First-principles data

Ga$_5$HfZn$_2$ (C2/m) by r2SCAN → single-crystal elastic constant C11 150 GPa, single-crystal elastic constant C12 35.9 GPa, single-crystal elastic constant C13 78.0 GPa, single-crystal elastic constant C22 131 GPa, single-crystal elastic constant C23 70.6 GPa, single-crystal elastic constant C33 118 GPa
Mg4ZrPt5 (P4/mmm) by r2SCAN → plasma frequency ω$_p$ 5.17 eV, r.m.s. Fermi speed 6.69 ×10⁵ m/s, resistivity–mean free path product (ρλ) 14.2 ×10⁻¹⁶ Ω m², lowest Drude plasma frequency 4.81 eV, Drude plasma energy (maximum over directions) 5.81 eV, electrical resistivity times electron mean free path (ρ·λ) for transport along the best axis 12.3 ×10⁻¹⁶ Ω m²